Co2Si (Fm-3m), lattice fixed to that of Ir2Si | DFT-PBEsol | lowest ω_opt(Γ) (< 0 if imaginary): 143.9 1/cm